Simulation summary

crystal; space group; system; functional; remark; result
Ge(100)-(2×1), with one H on each dimer atom; -; those unreacted Ge-H bonds that were held in place (7 per cell) around the step Ge-H* + SiMe3(NMe2) → Ge-NMe2* + SiHMe3, 1.3 nm² cell; finite-field PBEsol; "not checked against measurements; each bond is taken as a local mode"; total infrared stretching intensity before the reaction step, polarised perpendicular to the surface 176 km/mol
a-In–Ga–Zn–O with cation ratio In:Ga:Zn = 2:1:1; -; "O atom (neighbours Ga at 1.84 Å (which has 4 O), In at 2.15 Å (5 O), In at 2.16 Å (6 O); 3.11 Å from the defect) at an O vacancy with one H 2.1 Å away (charge -1; as H on metal; the missing O was bonded to 2 In and 1 Ga; the metals nearest to the vacant site are Ga at 1.5 Å, In at 1.7 Å, In at 2.3 Å, Ga at 3.8 Å and In at 3.9 Å)"; LAK ΔSCF on r2SCAN geometries; "not checked against measurements; a learned potential made the glass; metals trap two of the electrons, and in HSE06 such forms are almost never as stable as charge +1; without the cell's charged background, about 0.2 eV higher per unit of positive charge"; E_B(O 1s) − ⟨E_B(O 1s, defect-free film)⟩ -0.21 eV
*CH3CH2OH → *CH3CH2O + *H on CH3*-precovered Ru(0001), 5.9 CH3* nm⁻²; -; 1.02 nm² of surface per periodic cell; optB88-vdW//rev-vdW-DF2; the same calculation in rev-vdW-DF2 missed its lab check on clean surfaces' barriers; "reaction barrier measured from the adsorbed reactant 0.65 eV; reverse activation barrier from the separately adsorbed products 1.40 eV"
α-quartz GeO2; P3121; substitutional magnesium on the germanium site (Mg_Ge), lowest-energy configuration for each charge state; DFT-HSE06; "a doubtful state; not checked against measurements"; "P_min (q = 0), lowest principal value of the elastic dipole tensor P_ij (P > 0 for expansion) -11.6 eV; middle principal value of the elastic dipole tensor P_ij at q = 0 (positive = expands the crystal) -1.6 eV; largest principal value of the elastic dipole tensor in charge state 0 (positive for lattice expansion) 11.2 eV"
zinc-blende Si0.5Ge0.5; -; cobalt interstitial defect (Co_i), an ordered alloy, charge 0, spin 3/2, about Td symmetry, nucleus: Si with 4 Ge at 2.40 Å, 7.21 Å from the atom with the most spin, mean of 4 alike; DFT-HSE06; the isotropic part lacks core polarization; "isotropic part of the ²⁹Si hyperfine tensor -3.19 MHz; ²⁹Si anisotropic hyperfine parameter b (with A∥ = a + 2b) -0.06 MHz"
In2O3 (cubic, Ia-3) with a substitutional Ge content of 4.8×10²⁰/cm³ (1.56% of In lattice sites); -; periodic supercell, dopant charge state q = 0, site next to 6 O, undoped r2SCAN cell parameters, site point group -3, SOC not included; TASK on r2SCAN geometries; "not checked against measurements; another form is close in energy, and other methods may prefer it"; penetration of the Fermi level into the conduction band 0.759 eV
α-Al2O3; -; Bi atom occupying an Al lattice site, charge -1, spin 1/2, about C3 symmetry, nucleus: Al with 6 O at 1.80 to 1.99 Å, 3.92 Å from the atom with the most spin, mean of 3 alike; r2SCAN on HSE06 geometries; the isotropic part lacks core polarization; "isotropic component of the aluminum-27 hyperfine interaction 4.27 MHz; ²⁷Al anisotropic hyperfine constant b (A∥ = a + 2b) 0.51 MHz"
(0001) face of bare cobalt; -; ordered monolayer of the phosphonic acid C7H9O3P (R-PO(OH)2 → RPO3H* + ½ H2, R = benzyl), surface density 3.17 molecules per nm², 1 in each cell; rev-vdW-DF2; -; "mean number of adsorbate–substrate bonds 2 per molecule; mean molecule–substrate oxygen–cobalt bond distance 2.04 Å"
4H-SiC; P63mc; gold interstitial defect (Au_i), 4H polytype, charge +2, spin 1/2, about Cs symmetry, nucleus: Si with 4 C at 1.84 to 1.89 Å, 1.84 Å from the atom with the most spin, mean of 2 alike; DFT-HSE06; -; "Voronoi spin population of the atom 0.006 electrons; s-orbital spin population in the atom's PAW sphere -0.003 electrons; spin-up minus spin-down p occupation in the atom's PAW sphere -0.005 electrons; N_d↑ − N_d↓ in the atom's PAW sphere 0.009 electrons"
proton bound to O at the 180° domain wall on (110) in tetragonal PbTiO3; -; a and b constrained to SrTiO3 substrate values, total defect charge q = +1, defect at x, y, z = (0.5, 0.5, 0) in the non-polar parent phase cell, one per 91 Å² of wall area; r2SCAN+rVV10; -; "shortest bond length of H at its most favorable position at the domain wall 0.97 Å; Bader charge on H at the lowest-energy domain-wall site 0.54 e; minimum H bond length in the lower-energy domain 0.97 Å; QTAIM (Bader) net charge of H in its favored domain 0.54 e"
hydroxylated (101) face of α-cristobalite SiO2 with 4.9 OH nm⁻² present as single silanols; -; "band of the bend of CH bonded to two C and Ru (mixed with the C-C stretch of CH bonded to two C and Ru; the 4th highest in wavenumber of 5 such; 2 modes per cell) at the reacting site before the step O-Ru(C5H5)* + HCOOH → O-Ru(O2CH)* + CpH (earlier: RuCp2 binds at O-H and loses Cp as CpH), cell covering 1.6 square nanometres"; rev-vdW-DF2; not checked against measurements; IR intensity per cell from the dynamic dipole normal to the surface 67 km/mol
rearranged form of amorphous Si3N4 with NH2 and NH; -; one impact of a neutral 5 eV O atom, incident along the normal, on a line that passes 1.12 Å from N 4.2 Å below the top and 0.41 Å from Si 5.2 Å below the top, slab at 0 K, depths below the host's highest atom, negative above it; r2SCAN molecular dynamics; "the total energy wasn't well conserved; one trajectory, not a mean; a learned potential made the glass"; substrate kinetic energy E_k at 266.9 fs 2.08 eV
monoclinic HfO2; P21/c; barium–vacancy complex (Ba_Hf–V_O), O site, CN = 3 (Hf), d_avg = 2.08 Å, M = 0 μB (q = +2), 1 μB (q = +1); HISS; "one charge is never the lowest (negative U); one vibration describes it poorly; the carrier changes its orbital on the way; the host also self-traps holes; from an extrapolated curve; such barriers missed their lab check, and real ones can be far lower"; Marcus hole-capture barrier, q = +1 0.31 eV
the reaction Si3H8* → SiH3SiH2* + SiH3* on Si-terminated CoSi2(111) precovered with 0.7 iPr-dad per nm²; -; 1.49 nm² cell, iPr-dad: 1,4-diisopropyl-1,4-diazabutadiene; rev-vdW-DF2; not checked against measurements; surface reaction energy ΔE, each adsorbate in its own cell -1.53 eV
diffusion of the Si vacancy along the coincidence interface of tetragonal MoSi2(110) with β-Si3N4(0001); -; periodic interface cell with 3:1 surface cells, 29.9° between the lattices, Si3N4 strain 3.1% × 2.8%; DFT-r2SCAN; "this method missed its lab check; an idealized interface"; migration barrier in the easiest direction minus the bulk's, plus the segregation energy 0.46 eV
hexagonal La2O3; P-3m1; F on O's site next to Ge on La's site, charge -1, spin 1/2, on the O site with 4 La at a mean 2.39 Å, about C1 symmetry, nucleus: La with 7 O at 2.34 to 3.10 Å, 3.72 Å from the atom with the most spin; DFT-HSE06; "this charge is never the stable one; the isotropic part lacks core polarization"; "lanthanum-139 principal hyperfine constant closest to zero 6.45 MHz; intermediate-magnitude principal value of the HFC tensor A(¹³⁹La) 6.82 MHz; principal ¹³⁹La hyperfine coupling of largest magnitude 16.0 MHz"